Al2 Cu2 S1 Se2 Te1 [P1, No. 1] by MGGAC → hole effective mass (harmonic mean over directions) 0.648 m_0
AsOF [P21], +1% biaxial strain in the (010) plane by PBEsol+D3(BJ) → hole effective mass (harmonic mean over directions) 1.904 m_0
Mg3 S1 Se2 [Immm, No. 71] by MS0 (remark: doubtful) → hole effective mass (harmonic mean over directions) 0.758 m_0
CsKGe2As2 [P3m1] by DFT (r2SCAN) → hole effective mass (harmonic mean over directions) 0.287 m_0, arithmetic mean of the Voigt and Reuss shear moduli 21.69 GPa, E_VRH 53.72 GPa, C11 64.75 GPa, C12 21.81 GPa
Al1 Bi1 Cd2 O6 [R3, No. 146] by DFT (r2SCAN) → hole effective mass (harmonic mean over directions) 2.068 m_0
Cd1 Ga1 Ge1 In1 N4 [I-4, No. 82], [100] axis strained by -3%, remaining dimensions unchanged by MS0 → hole effective mass (harmonic mean over directions) 0.271 m_0, energy relative to the unstrained structure 9.950 meV/atom, applied uniaxial stress (σ > 0 for tension) -7.270 GPa
C32H30O8S2 [P-1, No. 2], at p = 1.5 GPa by rVV10 → hole effective mass (harmonic mean over directions) 5.521 m_0
Li1 Lu1 Ni1 Pb1 [F-43m, No. 216], +1.5% (001) biaxial strain, out-of-plane dimension fixed by MS-B86bl (remark: doubtful: the gap is so narrow that the bands may be inverted) → hole effective mass (harmonic mean over directions) 0.211 m_0